At the r2SCAN0 level, orthorhombic AlGa5N6 (C222) shows a calculated min. direct gap of 4.544 eV.